First-principles data

Task: estimate the r2SCAN result for Be4 S5 Zn1 (I-4).
Answer: magnetic moment per atom 0.00 Bohr magnetons per atom

Q: What does HSE06 give for Na1 P3 Si1 (P-42_1m)?
A: The magnetic moment per atom is 0.00 Bohr magnetons per atom.

Task: estimate the r2SCAN+U result for Ba2 O11 U3 (Cm).
Answer: magnetic moment per atom 0.00 Bohr magnetons per atom

Task: estimate the r2SCAN result for Be8 Co1 Ni4 (I4/mmm) (remark: the magnetic order is undecided).
Answer: magnetic moment per atom 0.07 Bohr magnetons per atom

Task: estimate the r2SCAN+U result for Cu1 Fe1 Lu2 O6 (P2_1/c).
Answer: magnetic moment per atom 0.30 Bohr magnetons per atom

Task: estimate the HSEsol result for RuSi (ruthenium monosilicide) (F-43m).
Answer: magnetic moment per atom 0.00 Bohr magnetons per atom

Task: estimate the r2SCAN result for pyrite-type ruthenium diselenide.
Answer: magnetic moment per atom 0.00 Bohr magnetons per atom

Task: estimate the r2SCAN result for MgAl2O4 (magnesium aluminium oxide) (R-3).
Answer: magnetic moment per atom 0.00 Bohr magnetons per atom

Task: estimate the r2SCAN result for Ba1 O6 Sn1 Te1 (P312).
Answer: magnetic moment per atom 0.00 Bohr magnetons per atom

Q: What does r2SCAN+rVV10 give for Hf2 K1 S6 Sb1 (C2/m)?
A: The magnetic moment per atom is 0.00 Bohr magnetons per atom.

Task: estimate the r2SCAN+rVV10 result for Cd1 Mg2 Se5 Zn2 (Imm2).
Answer: magnetic moment per atom 0.00 Bohr magnetons per atom

Task: estimate the r2SCAN+rVV10 result for CuCrSe2 (copper chromium diselenide) (R3m).
Answer: magnetic moment per atom 0.00 Bohr magnetons per atom

Q: What does r2SCANh give for Cs7Li4TlTa4O16 (P1)?
A: The magnetic moment per atom is 0.00 Bohr magnetons per atom.

Q: What does r2SCAN+rVV10 give for AgAlS2 (silver aluminum disulfide) (R3m)?
A: The magnetic moment per atom is 0.00 Bohr magnetons per atom.

Q: What does r2SCAN give for Li2Ni19Si6O32 (R3m)?
A: The magnetic moment per atom is 0.03 Bohr magnetons per atom.

Q: What does r2SCAN give for As1 Cu2 Ge2 P3 (Pmn2_1)?
A: The magnetic moment per atom is 0.00 Bohr magnetons per atom.

Task: estimate the r2SCAN result for Hf1 N2 Ti1 (Fd-3m).
Answer: magnetic moment per atom 0.00 Bohr magnetons per atom

Task: estimate the HSE06 result for Ge1 Mo1 N2 S1 (P3m1).
Answer: magnetic moment per atom 0.00 Bohr magnetons per atom

Q: What does r2SCAN give for Co7 Hf2 (Fmmm)?
A: The magnetic moment per atom is 1.08 Bohr magnetons per atom.

Task: estimate the r2SCAN result for P1 Sn1 Te3 (R-3).
Answer: magnetic moment per atom 0.00 Bohr magnetons per atom

Q: What does r2SCAN give for Cd1 S1 Se2 Si1 (C222_1)?
A: The magnetic moment per atom is 0.00 Bohr magnetons per atom.

Q: What does r2SCANh give for Mo2 O6 W1 (P-31m)?
A: The magnetic moment per atom is 0.00 Bohr magnetons per atom.

Q: What does r2SCAN give for Na2Ba3Zr(PO4)4 (P-3)?
A: The magnetic moment per atom is 0.00 Bohr magnetons per atom.

Q: What does r2SCAN give for B3 Be1 C2 Tm2 (Pmc2_1) (remark: 4f moments left out)?
A: The magnetic moment per atom is 0.00 Bohr magnetons per atom.

Task: estimate the HSEsol result for Cr2Ti2O7 (P-1).
Answer: magnetic moment per atom 0.00 Bohr magnetons per atom

Q: What does r2SCAN+rVV10 give for TlHg3Cd3GeAs3Se12 (R3)?
A: The magnetic moment per atom is 0.00 Bohr magnetons per atom.

Task: estimate the r2SCANh result for BaTi2O3F4 (Fmm2).
Answer: magnetic moment per atom 0.00 Bohr magnetons per atom

Task: estimate the r2SCAN+rVV10 result for Ge3 N4 Na1 (Pbca).
Answer: magnetic moment per atom 0.00 Bohr magnetons per atom

Task: estimate the r2SCAN result for Y2ScIrS6 (P21/c).
Answer: magnetic moment per atom 0.00 Bohr magnetons per atom

Task: estimate the r2SCAN+U result for FeGeO3 (iron metagermanate) (P2/m).
Answer: magnetic moment per atom 0.00 Bohr magnetons per atom

Task: estimate the r2SCAN+rVV10 result for Ge1 Li3 Rh3 Sn2 Ti1 Zr2 (Imm2).
Answer: magnetic moment per atom 0.00 Bohr magnetons per atom

Task: estimate the r2SCAN+U result for Be23 Cr1 O24 (P3m1).
Answer: magnetic moment per atom 0.00 Bohr magnetons per atom